crystal  space group  case  theory  remark  E_f [eV]
TiGeO4  #26  neutral point defect V_{O} (next to 2 Ge and 1 Ti), 24-atom cell, μ_i = μ_i(pure element)  r²SCAN+rVV10  doubtful: it includes the strain energy of another functional's geometry  3.86
LiRh4GaO8  #216  neutral point defect Ga_{Li}, 56-atom cell, μ_i = μ_i(pure element)  rev-vdW-DF2  doubtful: it includes the strain energy of another functional's geometry  2.60